Simulation summary

- reaction [HfF₃(OH)(H₂O)₂] + HF ⇌ [HfF₄(H₂O)₂] + H₂O in aqueous solution: r2SCAN-D4/SMD//B3LYP-D4 with no outer waters (remark: not checked against measurements, and ωB97M-V/SMD's mean absolute error on binding constants is 8.1 log units) common logarithm of the reaction equilibrium constant at 25 °C 10.7
- Si(100)-(2×1), with one Cl on each dimer atom, C atom (bonded to 2 H, N and C) of intact adsorbed BuNH2, coverage 0.85 per nm²: HSE06 ΔSCF on r2SCAN+rVV10 geometries (remark: not checked against measurements) core-level C 1s binding-energy shift (relative to C bonded to 2 H, N and C in gaseous BuNH2) 0.39 eV
- tBuNH2 adsorbed on a free monolayer of MoS2, coverage 0.72 per nm², intact: ωB97M-V//r2SCAN+rVV10 (remark: not checked against measurements) adsorption energy (negative if bound) -0.43 eV
- AuPb2 in I4/mcm, r2SCAN structure: LAK ballistic conductance per unit area across the (001) plane 0.469 ×10¹⁵ S/m², ballistic conductance per unit area across the (100) plane 0.505 ×10¹⁵ S/m², ballistic conductance per unit area across the (110) plane 0.526 ×10¹⁵ S/m², ballistic conductance per unit area across the (101) plane 0.482 ×10¹⁵ S/m², ballistic conductance per unit area across the (111) plane 0.501 ×10¹⁵ S/m²
- wurtzite CoO(0001) with 5.7 bridging OH per nm² (a model of native cobalt oxide), reaction Ru(EtCp)2 → Ru(EtCp)* + EtCp* (Ru(EtCp)2 = bis(ethylcyclopentadienyl)ruthenium), 1.40 nm² slab cell, gas phase at 10 Pa: transition-state theory on r2SCAN+rVV10 (remark: this method missed its lab check on sticking probabilities; a lower path may exist; the saddle covers only part of the step; with estimated vibrations) log10 of the forward prefactor in s⁻¹ at 250 °C, with the adsorbed state as the initial state 12.9, common logarithm of the forward reaction rate coefficient (per second, from the adsorbed state) at 250 °C -9.2
- ZrIr in Cmcm: r2SCAN + Boltzmann transport (remark: this method missed its lab check) phonon-limited electrical resistivity along a at 673 K 17.4 micro-ohm cm, ρ_ph along the b axis at 673 K 101 micro-ohm cm, c-axis phonon-limited resistivity at 673 K 34.2 micro-ohm cm, ρ_ph,avg at 673 K (average over directions) 31.0 micro-ohm cm
- oxygen-deficient La-doped rutile TiO₂ (2 Ti-site La and 1 O vacancy in 16 f.u.), lowest-energy ordering found, stress-free lattice, symmetry P1, ideal rutile axes chosen so that a ≤ b, single domain, mechanically clamped response at 0 K: GGA-PBEsol (remark: the same calculation in r2SCAN+rVV10 missed its lab check; the rutile cell is partly reconstructed; the rutile cell can't hold a distortion that may lower it; undoped rutile TiO2 comes out much too soft) Tr(ε_static)/3 70.9, static dielectric constant along a 56.2, b-axis static k value 73.4, static relative permittivity along the c axis 83.2
- gas-phase dissociation Hf(OMe)4 → Hf(OMe)3 + OCH3: B2GP-PLYP-D3(BJ)//ωB97X-D3(BJ) (remark: not checked against measurements) BDE at 0 K 5.16 eV
- zinc-blende AlP in F-43m, interstitial Si, charge +2: GGA-PBEsol (remark: its small supercell probably lowers the symmetry) Si-Al bond length (4 nearest Al atoms) 2.59 Å, stretching force constant between silicon and each of its 4 nearest aluminum atoms 4.5 eV/Å², Si-P bond length (6 nearest P atoms) 2.70 Å, stretching force constant between silicon and each of its 6 nearest phosphorus atoms 0.4 eV/Å²
- surface reaction RuH(PF₃)_ads → RuH_ads + PF₃_ads on RuAl(100), Al termination: r2SCAN+rVV10//rev-vdW-DF2 (remark: this method puts whole depositions too far uphill; an adsorbate has partly split) surface reaction energy ΔE, each adsorbate in its own cell 0.74 eV
- monoclinic hafnium(IV) oxide in P2₁/c, point defect N_O, oxygen site having 3 hafnium neighbours, mean distance 2.08 Å, excess of spin-up over spin-down worth 1 μB at charge +6 and 0 μB at charge +5, charge +5 relaxed to a metastable form: DD-r2SCAN (remark: it has rearranged away from the named sites; an unsure charge correction; other motions may carry the capture; such barriers missed their lab check, and real ones can be far lower) E_b (Marcus), electron capture, q = +6 2.08 eV
- the gas-phase reaction Ge(NMe2)4 + H2O → Ge(NMe2)3(OH) + HNMe2: r2SCAN-D4//PBE0-D3(BJ) (remark: not checked against measurements) heat of reaction at 298 K (ΔH, negative if exothermic) -26.1 kJ/mol
- Co (cobalt metal) in P6₃/mmc, (0001) cleavage through a layer of substitutional Li on Co sites, 4.78 Li atoms/nm² (1 per 4 primitive surface cells), charge-neutral supercell, cleaved between atomic layers 1.98 Å apart: GGA-PBEsol largest local moment μ_max for a cleavage gap opened by 0.25 Å without relaxation 1.71 μB, largest local moment μ_max for a cleavage gap opened by 0.45 Å without relaxation 1.73 μB, largest local moment μ_max for a cleavage gap opened by 0.55 Å without relaxation 1.74 μB, largest local moment μ_max for a cleavage gap opened by 0.65 Å without relaxation 1.74 μB, largest local moment μ_max for a cleavage gap opened by 0.9 Å without relaxation 1.76 μB, largest local moment μ_max for a cleavage gap opened by 1.4 Å without relaxation 1.76 μB
- monoclinic zirconium(IV) oxide in P2₁/c, point defect Ti_Zr, minimum-energy configuration at every charge state: DD-r2SCAN (remark: the supercell may bias an open shell's anisotropy; not checked against measurements) rate of change of the formation energy with equibiaxial tensile strain in (001), charge -2, Fermi level at the top of the valence band -99 meV/%, strain coefficient of the formation energy for uniaxial stress along [100], tension positive, charge state q = -2, E_F = VBM -106 meV/%
- CH₃CH₂CHCH₂ on Ir(111): optB88-vdW//rev-vdW-DF2 (remark: the same calculation in rev-vdW-DF2 missed its lab check on binding energies) G_ads (harmonic), 10 Pa, 200 °C -0.06 eV, G_ads (harmonic), 10 Pa, 300 °C 0.21 eV, G_ads (harmonic), 10 Pa, 400 °C 0.48 eV
- 4H-SiC in P63mc, N on C's site next to O on C's site, 4H polytype, charge 0, spin 1/2, on the hexagonal site of C and the quasi-cubic site of C, about Cs symmetry, nucleus: O with 2 Si at 1.66 Å, part of the defect, 2.4 Å from the atom with the most spin: HSE (remark: this charge is never the stable one) isotropic hyperfine interaction with the oxygen-17 nucleus -59.6 MHz, anisotropic ¹⁷O hyperfine coupling constant b (A∥ = a + 2b) -12.0 MHz, quadrupolar coupling constant χ of oxygen-17 -5.50 MHz, quadrupolar asymmetry parameter η_Q 0.31, net unpaired spin inside the atomic Voronoi polyhedron 0.086 electrons, local s-channel spin population (PAW-sphere projection) 0.007 electrons
- [Ni(OH)₃(H₂O)₃]⁰(aq), octahedral coordination, spin doublet: B3LYP-D4/C-PCM with no outer waters O–H bond length for the most positively charged H 0.973 Å, zero-point energy correction 296.9 kJ/mol, coordination number of Ni 6
- vacant O site near the boundary between non-crystalline Al₂O₃ and non-crystalline InGaZnO₄, at a depth of 1.2 Å in amorphous Al₂O₃ from interface 1, with 2 Al and 1 Ga nearest neighbors: HSE (remark: one site in one model; one charge is only metastable; includes a wider rearrangement of the stack; not converged with the cell's size; a lower structure may be missing; this method missed its lab check; includes rebonding) configuration-coordinate difference ΔQ between the +2 and 0 charge states 31.2 amu^½ Å
- ReF6 adsorbed on bare Cu(111), coverage 1.14 per nm², intact: r2SCAN+rVV10 shortest interfacial F-Cu bond, adsorbate F to substrate Cu 2.04 Å, largest change in d(Re–F) from the free to the adsorbed molecule 0.141 Å
- a-InGaZnO (In:Ga:Zn = 1:1:2), In atom (neighbours O at 2.06, 2.07, 2.07 and 2.07 Å; nearest metal Zn at 3.12 Å; 2.58 Å from the defect) at an O vacancy (charge +1; the missing O was bonded to 2 In and 1 Ga; nearest metals In at 2.1 Å, Ga at 2.5 Å, In at 2.6 Å, Zn at 3.1 Å and In at 4.0 Å): LAK on r2SCAN geometries (remark: not checked against measurements; a learned potential made the glass; the isotropic part lacks core polarization; this form is never the stable one in HSE06) ¹¹⁵In hyperfine tensor average (A_xx + A_yy + A_zz)/3 102 MHz, weakest principal hyperfine coupling to the indium-115 nucleus 85.0 MHz, ¹¹⁵In A-tensor principal value (middle by absolute value) 87.0 MHz, largest-magnitude principal value of the ¹¹⁵In hyperfine tensor 135 MHz
- gaseous GeF(dmamp), name: (1-dimethylamino-2-methyl-2-propoxo)fluorogermanium: PBE0-D3(BJ)//ωB97X-D3(BJ) (remark: not checked against measurements; the ion is at best metastable) vertical electron detachment energy of the rearranged anion 0.91 eV
- o-Hf₀.₇₅Zr₀.₂₅O₂ (Pca2₁, polar), all stresses relaxed to zero, one SQS model Hf₂₄Zr₈O₆₄, homogeneous (not domain-wall) switching with polar and spacer layers swapped: LDA (remark: not checked against measurements) spontaneous polarisation along c, taken as half the switched charge 56.7 μC cm⁻²
- Zn(C2H5) adsorbed on Ru(0001) precovered with 11.8 O per nm², 1.02 nm² cell: r2SCAN+rVV10//rev-vdW-DF2 (remark: the same calculation in rev-vdW-DF2 missed its lab check on clean surfaces) formation energy w.r.t. Zn(s) + CH₄(g) + H₂(g) 0.97 eV, adsorption energy penalty vs. the clean surface (positive = weaker binding) 0.19 eV
- gas-phase dissociative electron attachment e⁻ + SbH2Ph → SbHPh + H⁻: B2GP-PLYP-D3(BJ)//ωB97X-D3(BJ) (remark: not checked against measurements) thermodynamic energy threshold E_thr at 0 K 2.15 eV